When C20H15N2OP (P-1) is calculated with r2SCAN+rVV10, the O 2p orbital occupancy per atom is 5.0, the barycentre of the filled part of the O 2p band referenced to the valence band edge E_v is -2.12 eV, the N 2p orbital occupancy per atom is 3.5 and the barycentre of the filled part of the N 2p band referenced to the valence band edge E_v is -3.67 eV.
We ran r2SCAN on HoIr (Pm-3m) and found that its Ho 5d orbital occupancy per atom is 2.2, its occupied Ho 5d band center relative to the Fermi level is -3.09 eV, its Ir 5d orbital occupancy per atom is 8.1 and its occupied Ir 5d band center relative to the Fermi level is -2.73 eV.
When YbRu₄B₄ (I4₁/acd, No. 142) is calculated with r2SCAN, the B 2p orbital occupancy per atom is 2.4 and the occupied B 2p band center relative to the Fermi level is -4.31 eV.
We ran r2SCAN on YbBiGeO₅ (Pbca, No. 61) and found that its Yb 5d orbital occupancy per atom is 1.1, its barycentre of the filled part of the Yb 5d band referenced to the valence band edge E_v is -3.05 eV, its Yb 4f orbital occupancy per atom is 13, its barycentre of the filled part of the Yb 4f band referenced to the valence band edge E_v is -1.23 eV, its Bi 6s orbital occupancy per atom is 1.7 and its barycentre of the filled part of the Bi 6s band referenced to the valence band edge E_v is -7.90 eV.
When BaZnSn₂S₆ (C2/c, No. 15) is calculated with r2SCAN+rVV10, the Ba 5p orbital occupancy per atom is 6.0, the barycentre of the filled part of the Ba 5p band referenced to the valence band edge E_v is -12.19 eV, the Zn 3d orbital occupancy per atom is 10, the barycentre of the filled part of the Zn 3d band referenced to the valence band edge E_v is -6.07 eV, the Sn 5s orbital occupancy per atom is 1.2 and the barycentre of the filled part of the Sn 5s band referenced to the valence band edge E_v is -8.19 eV.
We ran r2SCAN on Sc₄CNS₂ (P2/m, No. 10) and found that its Sc 3d orbital occupancy per atom is 1.6, its occupied Sc 3d band center relative to the Fermi level is -3.51 eV, its C 2p orbital occupancy per atom is 3.5, its occupied C 2p band center relative to the Fermi level is -2.55 eV, its N 2p orbital occupancy per atom is 4.3 and its occupied N 2p band center relative to the Fermi level is -4.00 eV.
When Cs₃KMn₂Br₈ (P-3m1, No. 164) is calculated with r2SCAN+U+rVV10, the Br 4p orbital occupancy per atom is 5.7 and the barycentre of the filled part of the Br 4p band referenced to the valence band edge E_v is -1.40 eV.
When YSc₂IO₈ (Cmmm, No. 65) is calculated with r2SCAN, the Y 4d orbital occupancy per atom is 1.1, the barycentre of the filled part of the Y 4d band referenced to the valence band edge E_v is -2.75 eV, the Sc 3d orbital occupancy per atom is 1.2, the barycentre of the filled part of the Sc 3d band referenced to the valence band edge E_v is -2.55 eV, the I 5p orbital occupancy per atom is 1.4 and the barycentre of the filled part of the I 5p band referenced to the valence band edge E_v is -6.60 eV.
When Ti₄AlC₂Se (P-6m2, No. 187) is calculated with r2SCAN, the Se 4p orbital occupancy per atom is 4.6 and the occupied Se 4p band center relative to the Fermi level is -4.78 eV.
When Sc₂WRh₅B₂ (P4/mbm, No. 127) is calculated with r2SCAN, the Sc 3d orbital occupancy per atom is 1.7, the occupied Sc 3d band center relative to the Fermi level is -3.14 eV, the W 5d orbital occupancy per atom is 4.8, the occupied W 5d band center relative to the Fermi level is -3.18 eV, the Rh 4d orbital occupancy per atom is 8.2 and the occupied Rh 4d band center relative to the Fermi level is -3.70 eV.
We ran r2SCAN on Ca5Pd4Ag (P4/mmm) and found that its Pd 4d orbital occupancy per atom is 9.7, its occupied Pd 4d band center relative to the Fermi level is -2.72 eV, its Ag 4d orbital occupancy per atom is 9.9 and its occupied Ag 4d band center relative to the Fermi level is -5.02 eV.
We ran r2SCAN+rVV10 on FrV₅Te₈ (C2/m, No. 12) and found that its V 3d orbital occupancy per atom is 3.8, its occupied V 3d band center relative to the Fermi level is -1.66 eV, its Te 5s orbital occupancy per atom is 1.8, its occupied Te 5s band center relative to the Fermi level is -11.28 eV, its Te 5p orbital occupancy per atom is 4.5 and its occupied Te 5p band center relative to the Fermi level is -2.89 eV.
We ran r2SCAN on Y₃TiNi₈ (R3m, No. 160) and found that its Y 4d orbital occupancy per atom is 2.4, its occupied Y 4d band center relative to the Fermi level is -2.72 eV, its Ti 3d orbital occupancy per atom is 2.8, its occupied Ti 3d band center relative to the Fermi level is -2.01 eV, its Ni 3d orbital occupancy per atom is 8.8 and its occupied Ni 3d band center relative to the Fermi level is -2.09 eV.
When AgAu₄Zn₇ (P-1, No. 2) is calculated with r2SCAN, the Ag 4d orbital occupancy per atom is 9.9, the occupied Ag 4d band center relative to the Fermi level is -5.17 eV, the Au 5d orbital occupancy per atom is 9.8, the occupied Au 5d band center relative to the Fermi level is -5.08 eV, the Zn 3d orbital occupancy per atom is 10 and the occupied Zn 3d band center relative to the Fermi level is -7.78 eV.
We ran r2SCAN+U on RbNaCu₂F₆ (Pmmm, No. 47) and found that its Rb 4p orbital occupancy per atom is 6.0, its barycentre of the filled part of the Rb 4p band referenced to the valence band edge E_v is -8.81 eV, its Cu 3d orbital occupancy per atom is 9.1, its barycentre of the filled part of the Cu 3d band referenced to the valence band edge E_v is -3.78 eV, its F 2p orbital occupancy per atom is 5.8 and its barycentre of the filled part of the F 2p band referenced to the valence band edge E_v is -3.53 eV.
When In₃CrF₆ (R-3, No. 148) is calculated with r2SCAN+U, the F 2p orbital occupancy per atom is 5.6 and the barycentre of the filled part of the F 2p band referenced to the valence band edge E_v is -5.43 eV.
We ran r2SCAN on Ti₆GaC (R-3, No. 148) and found that its C 2p orbital occupancy per atom is 3.4 and its occupied C 2p band center relative to the Fermi level is -3.76 eV.
We ran r2SCAN on Mo5SiB2 (I4/mcm) and found that its Mo 4d orbital occupancy per atom is 5.2, its occupied Mo 4d band center relative to the Fermi level is -3.37 eV, its Si 3p orbital occupancy per atom is 2.8, its occupied Si 3p band center relative to the Fermi level is -4.42 eV, its B 2p orbital occupancy per atom is 2.5 and its occupied B 2p band center relative to the Fermi level is -4.50 eV.
When Bi3In5S12 (Ia-3d) is calculated with r2SCAN+rVV10, the S 3p orbital occupancy per atom is 4.7 and the barycentre of the filled part of the S 3p band referenced to the valence band edge E_v is -1.92 eV.
We ran r2SCAN+U on Ga₂AlVO₆ (C2/c, No. 15) and found that its V 3d orbital occupancy per atom is 3.1, its barycentre of the filled part of the V 3d band referenced to the valence band edge E_v is -2.08 eV, its O 2p orbital occupancy per atom is 5.0 and its barycentre of the filled part of the O 2p band referenced to the valence band edge E_v is -4.27 eV.
When Cs₂NaLuI₆ (Fm-3m, No. 225) is calculated with r2SCAN+rVV10, the Cs 5p orbital occupancy per atom is 6.0, the barycentre of the filled part of the Cs 5p band referenced to the valence band edge E_v is -7.50 eV, the Lu 5d orbital occupancy per atom is 1.9, the Lu 4f orbital occupancy per atom is 14, the barycentre of the filled part of the Lu 4f band referenced to the valence band edge E_v is -4.28 eV and the I 5p orbital occupancy per atom is 5.5.
We ran r2SCAN on NbRh4Ga5 (P4/mmm) and found that its Nb 4d orbital occupancy per atom is 4.3, its occupied Nb 4d band center relative to the Fermi level is -2.47 eV, its Rh 4d orbital occupancy per atom is 8.4, its occupied Rh 4d band center relative to the Fermi level is -3.19 eV, its Ga 4s orbital occupancy per atom is 1.0 and its occupied Ga 4s band center relative to the Fermi level is -8.06 eV.
We ran r2SCAN on CePN3 (Cmcm) and found that its N 2p orbital occupancy per atom is 4.1 and its barycentre of the filled part of the N 2p band referenced to the valence band edge E_v is -2.50 eV.
When Ca₃Ga₂N₄ (C2/m, No. 12) is calculated with r2SCAN, the Ga 4s orbital occupancy per atom is 0.8, the barycentre of the filled part of the Ga 4s band referenced to the valence band edge E_v is -7.41 eV, the Ga 4p orbital occupancy per atom is 1.0, the barycentre of the filled part of the Ga 4p band referenced to the valence band edge E_v is -3.06 eV, the N 2p orbital occupancy per atom is 4.5 and the barycentre of the filled part of the N 2p band referenced to the valence band edge E_v is -2.00 eV.
We ran r2SCAN+rVV10 on TlPbGeCl₅ (C2/c, No. 15) and found that its Ge 4s orbital occupancy per atom is 1.9, its barycentre of the filled part of the Ge 4s band referenced to the valence band edge E_v is -5.47 eV, its Ge 4p orbital occupancy per atom is 1.6, its Cl 3p orbital occupancy per atom is 5.4 and its barycentre of the filled part of the Cl 3p band referenced to the valence band edge E_v is -2.23 eV.
We ran r2SCAN on Fe₂CoCuN (P4/mmm, No. 123) and found that its Fe 3d orbital occupancy per atom is 6.6, its occupied Fe 3d band center relative to the Fermi level is -3.19 eV, its Co 3d orbital occupancy per atom is 7.7, its occupied Co 3d band center relative to the Fermi level is -2.63 eV, its Cu 3d orbital occupancy per atom is 9.7 and its occupied Cu 3d band center relative to the Fermi level is -3.09 eV.
We ran r2SCAN on K₃Li₂RuF₉ (P-3m1, No. 164) and found that its K 3p orbital occupancy per atom is 6.0, its barycentre of the filled part of the K 3p band referenced to the valence band edge E_v is -11.81 eV, its Ru 4d orbital occupancy per atom is 5.6, its barycentre of the filled part of the Ru 4d band referenced to the valence band edge E_v is -4.20 eV, its F 2p orbital occupancy per atom is 5.7 and its barycentre of the filled part of the F 2p band referenced to the valence band edge E_v is -3.91 eV.
We ran r2SCAN on CaSc₃(BO₃)₄ (R32, No. 155) and found that its Sc 3d orbital occupancy per atom is 1.1, its occupied Sc 3d band center relative to the Fermi level is -3.07 eV, its B 2p orbital occupancy per atom is 1.0, its occupied B 2p band center relative to the Fermi level is -4.24 eV, its O 2p orbital occupancy per atom is 4.9 and its occupied O 2p band center relative to the Fermi level is -2.58 eV.
We ran r2SCAN on SrPbSiO₄ (P2₁2₁2₁, No. 19) and found that its Pb 6s orbital occupancy per atom is 1.8, its barycentre of the filled part of the Pb 6s band referenced to the valence band edge E_v is -5.39 eV, its Pb 6p orbital occupancy per atom is 1.0, its barycentre of the filled part of the Pb 6p band referenced to the valence band edge E_v is -2.66 eV, its Si 3p orbital occupancy per atom is 0.9 and its barycentre of the filled part of the Si 3p band referenced to the valence band edge E_v is -3.76 eV.
When PdSbSe (P2₁3, No. 198) is calculated with r2SCAN, the Pd 4d orbital occupancy per atom is 9.1, the occupied Pd 4d band center relative to the Fermi level is -3.60 eV, the Sb 5s orbital occupancy per atom is 1.8, the occupied Sb 5s band center relative to the Fermi level is -9.39 eV, the Sb 5p orbital occupancy per atom is 2.9 and the occupied Sb 5p band center relative to the Fermi level is -3.73 eV.
When Ru₇IrO₁₆ (Immm, No. 71) is calculated with r2SCAN, the Ru 4d orbital occupancy per atom is 6.0, the occupied Ru 4d band center relative to the Fermi level is -3.21 eV, the Ir 5d orbital occupancy per atom is 6.6, the occupied Ir 5d band center relative to the Fermi level is -3.74 eV, the O 2p orbital occupancy per atom is 4.8 and the occupied O 2p band center relative to the Fermi level is -4.95 eV.
When YGe₂NbO₈ (I-4m2, No. 119) is calculated with r2SCAN, the Y 4d orbital occupancy per atom is 1.1, the barycentre of the filled part of the Y 4d band referenced to the valence band edge E_v is -2.59 eV, the Ge 4s orbital occupancy per atom is 0.5, the barycentre of the filled part of the Ge 4s band referenced to the valence band edge E_v is -6.74 eV, the Ge 4p orbital occupancy per atom is 0.9 and the barycentre of the filled part of the Ge 4p band referenced to the valence band edge E_v is -3.78 eV.